[HSE06+D3] ordered AlSI0.5Br0.5 (Cm, monoclinic), +1.2% shear strain between [010] and [100]: lowest optical phonon at the zone centre (negative if imaginary) = 34.32 cm⁻¹
[SevenNet-0 (machine-learned potential)] Nb4ZnSnC2 (P-6m2, hexagonal): elastic constant C44 = 39.68 GPa, Poisson's ratio (Hill average) = 0.367, longitudinal speed of sound in a polycrystal = 5.227 km/s, transverse speed of sound in a polycrystal = 2.396 km/s, elastic Debye temperature = 322.3 K
[PET-MAD-S 1.6+D3(BJ) (machine-learned potential)] BaSrS2O8 (R-3) (remark: without LO-TO splitting): top optical phonon = 1153 cm⁻¹
[r²SCAN] CaBiAsO6 (P312, trigonal), +0.5% biaxial strain in the (11-20) plane: volume = 13.2 Å³ per atom
[PBEsol] CdIn2SiAs3P (Cm, monoclinic): hole mass (harmonic mean over directions) = 0.095 m_e, shear modulus (Hill average) = 30.51 GPa, Young's modulus (Hill average) = 78.94 GPa, highest zone-centre vibration of the computed cell = 429.9 cm⁻¹, energy of mixing from CdIn2SiAs4 and CdIn2SiP4 in the I-42m structure = 2.631 meV/atom, Poisson's ratio (Hill average) = 0.294
[r2SCAN-L] AgCuHfSe3 (Cmcm, orthorhombic) (remark: doubtful): mean electron mass = 0.40 electron masses
[HSE06] CoGa2Se4 (I-42m, tetragonal), -0.75% biaxial strain in the (001) plane: calculated band gap = 2.35 eV
[LDA] Cu2Sb (Fm-3m, cubic): density of states within about 0.2 eV of the Fermi level = 0.345 states/eV per atom, mean Fermi velocity = 9.655 10⁵ m/s